Calculated properties

Crystal & Space group & Theory & a-axis lattice constant [Å] & c-axis lattice parameter [Å] \\
\hline
CuAgHf$_2$ & No. 99 & r²SCAN & 3.342 & 6.453 \\